Calculated properties

AlTlCu2Se4 (space group I-4), Zn_Al, 1-in-4 replacement / optB86b-vdW (remark: doubtful: it includes the strain energy of another functional's geometry) / substitution energy E_sub: 0.90 eV
VNb2Hf2C5 (space group R3m), Ti_V, 1-in-4 replacement / SCAN+rVV10 (remark: doubtful: it includes the strain energy of another functional's geometry) / substitution energy E_sub: -1.22 eV